Calculations on a surface Mo atom (bonded to 10 Mo, and to Ru of the adsorbate; level with the adsorbate-free surface's top heavy atom; one of 2 alike) beside intact adsorbed Ru(EtCp)2 on bare (110)-oriented molybdenum surface (at a coverage of 0.89/nm²) with r2SCAN+rVV10 (remark: partly dissociated, with a bond stretched by over 18%) yield a shortest bond length Mo-Mo of 2.66 Å, a longest bond length Mo-Mo of 3.19 Å and a bond length Mo-Ru (to the adsorbate) of 3.03 Å.